Compound, Symmetry, Method, Remark, Highest Γ-point phonon frequency [cm-1]
BaNaAuF6, C2, r2SCAN, without LO-TO splitting, 630
Ba2AuP, Fm-3m, LDA, without LO-TO splitting, 153